Calculated properties

According to r2SCAN+rVV10, the reaction CoCp(CO)2 → Co(C5H5)(CO)* + CO* (CoCp(CO)2 = dicarbonyl(cyclopentadienyl)cobalt) on clean Cu(111) (A = 0.88 nm² per cell) (remark: not checked against measurements; a structure isn't fully relaxed) has a reaction energy from the separated reactants to the adsorbed products of -1.54 eV.
According to HSE06-D3(BJ)//r2SCAN+rVV10, the reaction SiMe2(nOct)(NMe2) → SiMe2(nOct)* + NMe2* (SiMe2(nOct)(NMe2) = (dimethylamino)dimethyl(octyl)silane) on a-HfO2 with a surface OH coverage of 6.7 per nm² (A = 2.39 nm² per cell) (remark: not checked against measurements; one patch of a glass that a learned potential made; other bonds change too) has a reaction energy from the separated reactants to the adsorbed products of -1.31 eV.
At the transition-state theory on optB88-vdW//r2SCAN+rVV10 level, H2 adsorbed on β-Si3N4(0001) with 6.0 OH and 6.0 NH per nm², carrying the product of O-H* + MoCp2H2 → O-MoH(C5H5)2* + H2 (A = 1.50 nm² per cell) (remark: not checked against measurements; the slab has a lower form) shows an Arrhenius desorption activation energy of the intact molecule at 250 °C of 0.01 eV, a log10 of the first-order rate constant for molecular desorption in s⁻¹ at 150 °C of 12.4, a log10 of the first-order rate constant for molecular desorption in s⁻¹ at 250 °C of 12.4, a log10 of the first-order rate constant for molecular desorption in s⁻¹ at 350 °C of 12.4 and a log10 of the first-order rate constant for molecular desorption in s⁻¹ at 450 °C of 12.4.
According to transition-state theory on optB88-vdW//r2SCAN+rVV10, the reaction Ru(EtCp)2 → C14H17Ru* + H* (by C-H scission, and then H2O leaves to the gas; Ru(EtCp)2 = bis(ethylcyclopentadienyl)ruthenium) at a full inhibitor layer of 3-hexyne (bound by hexyne + H* → C6H11*; 2.8 per nm²), less one molecule per cell, on OH-covered Cu2O(100) (5.6 bridging OH per nm²), a model for native Cu oxide (cell footprint 1.43 nm², gas pressure set to 10 Pa) (remark: not checked against measurements; with estimated vibrations) has an Arrhenius activation energy of the surface reaction starting from the adsorbed state at 250 °C of 1.46 eV, a log10 k_fwd (k_fwd in s⁻¹, adsorbed reactant) at 250 °C of -0.6, a base-10 logarithm of the reverse rate coefficient in s⁻¹ at 250 °C of 12.6 and a log10 of the reaction probability at 250 °C of -7.3.
At the transition-state theory on optB88-vdW//r2SCAN+rVV10 level, bis(ethylcyclopentadienyl)ruthenium adsorbed on a full inhibitor layer of butanethiol (bound by BuSH → C4H9S* + ½ H2; 5.0 per nm²), less one molecule per cell, on (2×1) oxygen-covered Mo(110) surface (½ ML in threefold sites) (cell footprint 1.82 nm², gas pressure set to 10 Pa) (remark: not checked against measurements; a better pose may have been missed; the reference layer relaxed to a lower form; with estimated vibrations) shows a log10 of the equilibrium fractional coverage of the molecular (non-dissociated) precursor state at 250 °C, ignoring its reactions of -7.0.
At the rev-vdW-DF2//r2SCAN+rVV10 level, the reaction Mo(C6H6)2 → C12H11Mo* + H* (by C-H scission) at a full inhibitor layer of butanethiol (bound by BuSH → C4H9S* + ½ H2; 6.1 per nm²), less one molecule per cell, on bare W(110) (1.48 nm² cell) (remark: not checked against measurements; a structure isn't fully relaxed; the inhibitors move aside, over an unknown barrier; the reference layer relaxed to a lower form) shows a reaction energy from the separated reactants to the adsorbed products of 1.05 eV.
According to transition-state theory on optB88-vdW//r2SCAN+rVV10, tricarbonyl(trimethylenemethane)ruthenium adsorbed on alpha-cristobalite SiO2(101) with 4.9 surface OCH3 sites/nm² (cell footprint 1.63 nm², gas pressure set to 10 Pa) (remark: not checked against measurements) has a log10 of the equilibrium fractional coverage of the molecular (non-dissociated) precursor state at 250 °C, ignoring its reactions of -7.4.
According to r2SCAN+rVV10, the reaction O-H* + Ru(C6H6)(chd) → O-Ru(chd)(C6H6·H)* (Ru(C6H6)(chd) = (benzene)(1,3-cyclohexadiene)ruthenium) on O-terminated TiN(111) with 1 ML O on the sites of the next N layer and H on 1/3 of the O atoms (A = 0.93 nm² per cell) (remark: this method missed its lab check on barriers) has a barrier height measured from the adsorbed state of 2.05 eV and an apparent activation energy relative to the separated reactants of 1.09 eV.
At the r2SCAN+rVV10 level, the reaction CCTBA → C12H9Co2O6* + H* (by C-H scission; CCTBA = dicobalt hexacarbonyl tert-butylacetylene) at a full inhibitor layer of butanethiol (bound by BuSH → C4H9S* + ½ H2; 5.7 per nm²) on clean Ru(0001) (A = 1.57 nm² per cell) (remark: not checked against measurements; a surface atom is drawn up, over an unknown barrier; from a constrained structure, not a true saddle) shows an apparent activation energy relative to the separated reactants of 5.71 eV, a barrier height measured from the adsorbed state of 6.38 eV and an ETS(inhibited) − ETS(uninhibited), each at its best site of 12.74 eV.
At the r2SCAN+rVV10 level, the reaction O-H* + MoF6 → O-MoF5* + HF on Si0.5Ge0.5(100) with Si–Ge dimers each carrying OH on the Si and H on the Ge, the OH alternating sides along the row (A = 1.22 nm² per cell) (remark: this method missed its lab check on barriers; an electron probably moves on adsorption; one random arrangement of the alloy) shows a barrier height measured from the adsorbed state of 0.57 eV.
According to rev-vdW-DF2//r2SCAN+rVV10, Mo(CO)6 adsorbed on θ-TaN(0001) surface with NH at full coverage in place of the next N layer (A = 0.89 nm² per cell) (remark: not checked against measurements; its electronic state is in doubt) has a molecular ΔE_ads (negative for binding) of -0.35 eV.
According to transition-state theory on rev-vdW-DF2//r2SCAN+rVV10 (no better than guessing on published processes), the initial uptake of tricarbonyl(trimethylenemethane)ruthenium with no inhibitor on Si(100)-(2×1), with one NH2 and one H on each dimer, and every NH2 on the same side of the row versus amorphous SiO2 with 4.1 OH per nm² (p_precursor = 10 Pa) (remark: this method missed its lab check on sticking probabilities; first steps on ideal surfaces, not a film's selectivity; one patch of a glass that a learned potential made; the limits are for a further step that takes 1 s or no time; the reference surface relaxed to a lower form; the slab has a lower form; this approach missed its lab check on selectivity) has a lower bound on the base-10 logarithm of the ratio of uptake rates on nitrided Si and on SiO2 at 150 °C of -10.7, a lower bound on the base-10 logarithm of the ratio of uptake rates on nitrided Si and on SiO2 at 250 °C of -8.5, a lower bound on the base-10 logarithm of the ratio of uptake rates on nitrided Si and on SiO2 at 350 °C of -6.9, an upper bound on log10 of the nitrided Si to SiO2 uptake-rate ratio at 150 °C of -4.6, an upper bound on log10 of the nitrided Si to SiO2 uptake-rate ratio at 250 °C of -1.5 and an upper bound on log10 of the nitrided Si to SiO2 uptake-rate ratio at 350 °C of 0.8.
According to transition-state theory on rev-vdW-DF2//r2SCAN+rVV10, the reaction Ru(chd)(CO)2* + H2 → RuH(CO)2(chd·H)* on hydroxylated monoclinic ZrO2(-111), with 4.5 bridging OH per nm², carrying the product of Ru(chd)(CO)3 → Ru(chd)(CO)2* + CO (cell footprint 1.33 nm², gas pressure set to 10 Pa) (remark: not checked against measurements; other bonds change too; the adsorbed and transition states count from slightly different forms of the surface; the path runs on past a lower product; the product can fall back, so it assumes a further step that takes 1 s; the reference surface relaxed to a lower form; the saddle may be that of another motion; with estimated vibrations) has a log10 of the net rate per site in s⁻¹ at 150 °C, for this reaction in the absence of competing ones of -17.8, a log10 of the net rate per site in s⁻¹ at 250 °C, for this reaction in the absence of competing ones of -16.2, a log10 of the net rate per site in s⁻¹ at 350 °C, for this reaction in the absence of competing ones of -15.2 and a log10 of the net rate per site in s⁻¹ at 450 °C, for this reaction in the absence of competing ones of -14.5.
At the transition-state theory on HSE06-D3(BJ)//r2SCAN+rVV10 level, the reaction N-H* + Hf(MeCp)2Me(OMe) → N-Hf(MeCp)2Me* + MeOH (Hf(MeCp)2Me(OMe) = methoxo(methyl)bis(methylcyclopentadienyl)hafnium) on a-Si2N2O with NH2, OH and NH surface densities of 1.7, 3.4 and 3.4 nm⁻² (cell footprint 1.18 nm², gas pressure set to 10 Pa) (remark: r2SCAN+rVV10 missed its lab check on sticking probabilities; its edge-sharing tetrahedra may be unusually reactive; one patch of a glass that a learned potential made; the slab has a lower form; with estimated vibrations) shows a log10 of the net rate per site in s⁻¹ at 150 °C, for this reaction in the absence of competing ones of -4.4, a log10 of the net rate per site in s⁻¹ at 250 °C, for this reaction in the absence of competing ones of -4.3, a log10 of the net rate per site in s⁻¹ at 350 °C, for this reaction in the absence of competing ones of -4.2 and a log10 of the net rate per site in s⁻¹ at 450 °C, for this reaction in the absence of competing ones of -4.1.
According to transition-state theory on r2SCAN+rVV10, the reaction Mo(C6H6)(C6H6·H)* + H2 → MoH(C6H6)(C6H6·H)* + H* (with that H on an atom that held the fragment) on product state of O-H* + Mo(C6H6)2 → O-Mo(C6H6)(C6H6·H)* on amorphous Ta2O5 with 4.7 OH per nm² (cell footprint 1.27 nm², gas pressure set to 10 Pa) (remark: not checked against measurements; a by-product's leaving isn't counted; a lower path may exist; a product has no bond to the surface, and might desorb; one patch of a glass that a learned potential made; other bonds change too; the product can fall back, so it assumes a further step that takes 1 s; the slab has a lower form; with estimated vibrations) has a log10 of the net rate per site in s⁻¹ at 150 °C, for this reaction in the absence of competing ones of -11.7, a log10 of the net rate per site in s⁻¹ at 250 °C, for this reaction in the absence of competing ones of -11.0, a log10 of the net rate per site in s⁻¹ at 350 °C, for this reaction in the absence of competing ones of -10.9 and a log10 of the net rate per site in s⁻¹ at 450 °C, for this reaction in the absence of competing ones of -10.8.
According to transition-state theory on optB88-vdW//r2SCAN+rVV10, the reaction O-H* + Hf(NO3)4 → O-Hf(NO3)3* + HNO3 on wurtzite CoO(0001) with 5.7 bridging OH per nm² (a model of cobalt's native oxide) (1.40 nm² cell, gas at 10 Pa) (remark: r2SCAN+rVV10 missed its lab check on sticking probabilities; a lower path may exist; includes a rearrangement of the surface; the adsorbed molecule has a nearly broken bond; this method nearly closes the oxide's gap; with estimated vibrations) has a log10 k_fwd (k_fwd in s⁻¹, adsorbed reactant) at 250 °C of -0.5.
According to transition-state theory on r2SCAN+rVV10, the reaction Co(CO)3(NO) → Co(CO)3* + NO* on clean Co(0001) (cell footprint 0.84 nm², gas pressure set to 10 Pa) (remark: this method missed its lab check on sticking probabilities; with estimated vibrations) has a lg(A/s⁻¹) for the forward reaction of the adsorbed reactant, T = 250 °C of 12.9 and a log10 k_fwd (k_fwd in s⁻¹, adsorbed reactant) at 250 °C of 9.5.
According to transition-state theory on r2SCAN+rVV10, MoF6 adsorbed on rutile SnO2(110) bearing 4.7 on-top (terminal) OH and 4.7 bridging OH per square nanometre (A = 1.29 nm² per cell) (remark: not checked against measurements; includes a surface proton's move; sensitive to the slab's thickness) has an Arrhenius desorption activation energy of the intact molecule at 250 °C of 1.22 eV, a log10 of the pre-exponential factor for molecular desorption in s⁻¹ at 250 °C of 17.5, a log10 of the first-order rate constant for molecular desorption in s⁻¹ at 150 °C of 2.9, a log10 of the first-order rate constant for molecular desorption in s⁻¹ at 250 °C of 5.7, a log10 of the first-order rate constant for molecular desorption in s⁻¹ at 350 °C of 7.6 and a log10 of the first-order rate constant for molecular desorption in s⁻¹ at 450 °C of 8.9.
At the transition-state theory on optB88-vdW//r2SCAN+rVV10 (no better than guessing on published processes) level, the initial uptake of MoF6 with no inhibitor on bare Ru(10-10) vs. amorphous Si3N4 (4.3 nm⁻² NH2, 4.3 nm⁻² NH) (p_precursor = 10 Pa) (remark: r2SCAN+rVV10 missed its lab check on sticking probabilities; first steps on ideal surfaces, not a film's selectivity; one patch of a glass that a learned potential made; the limits are for a further step that takes 1 s or no time; the slab has a lower form; this approach missed its lab check on selectivity; uptake on Ru(10-10) may be too high) shows a log10 uptake-rate ratio, Ru(10-10) over Si3N4, at 550 °C (lower bound) of 1.4 and an upper limit of the common logarithm of the uptake rate on Ru(10-10) divided by that on Si3N4, 550 °C of 2.4.
At the transition-state theory on optB88-vdW//r2SCAN+rVV10 (no better than guessing on published processes) level, the initial uptake of (1,3-cyclohexadiene)(p-cymene)ruthenium with no inhibitor on OH-terminated Cu2O(100) (5.6 bridging groups per nm², a model for native Cu oxide) relative to OH-terminated amorphous SiO2 (4.1 groups per nm²) (p_precursor = 10 Pa) (remark: r2SCAN+rVV10 missed its lab check on sticking probabilities; first steps on ideal surfaces, not a film's selectivity; one patch of a glass that a learned potential made; the limits are for a further step that takes 1 s or no time; the slab has a lower form; this approach missed its lab check on selectivity; uptake on SiO2 may be too low; uptake on oxidised Cu is rough) shows a lower limit of the base-10 logarithm of the rate of uptake on oxidised Cu relative to that on SiO2 at 150 °C of -8.4, a lower limit of the base-10 logarithm of the rate of uptake on oxidised Cu relative to that on SiO2 at 250 °C of -7.9, a lower limit of the base-10 logarithm of the rate of uptake on oxidised Cu relative to that on SiO2 at 350 °C of -7.1, an upper limit of log10 of the uptake rate on oxidised Cu over that on SiO2 at 250 °C of -0.7 and an upper limit of log10 of the uptake rate on oxidised Cu over that on SiO2 at 350 °C of 1.2.
According to transition-state theory on rev-vdW-DF2//r2SCAN+rVV10, the reaction O-H* + MoO2Cl2 → O-MoO2Cl* + HCl at a full inhibitor layer of pinacolborane (bound by HBpin + H* → BC6H12O2* + H2; 2.7 per nm²), less one molecule per cell, on a-Al2O3 with a surface OH coverage of 7.2 per nm² (cell footprint 1.11 nm², gas pressure set to 10 Pa) (remark: not checked against measurements; one patch of a glass that a learned potential made; other bonds change too; the slab has a lower form; with estimated vibrations) has a log10 of the net rate per site in s⁻¹ at 250 °C, for this reaction in the absence of competing ones of 2.1, a log10 of the net rate per site in s⁻¹ at 400 °C, for this reaction in the absence of competing ones of 1.4 and a log10 of the net rate per site in s⁻¹ at 550 °C, for this reaction in the absence of competing ones of 0.9.